Ru(0001), with a quarter layer of O in hcp hollows (2×2), surface Ru atom (bonded to 9 Ru, and to O of the adsorbate; 1.2 Å below the adsorbate-free surface's top heavy atom) beside intact adsorbed Si(OEt)4, coverage 0.99 per nm² | r2SCAN ΔSCF on r2SCAN+rVV10 geometries (remark: its lab check passed, but had no case like this) | Ru 3d5/2 binding energy (referenced to the Fermi level, calibrated to one measured line) 279.59 eV | Ru 3d5/2 chemical shift referenced to the substrate's own Ru 3d5/2 line -0.40 eV | initial-state contribution to the Ru 3d5/2 core-level shift relative to the substrate peak -0.34 eV | screening component of the substrate-referenced ruthenium 3d5/2 binding-energy shift -0.06 eV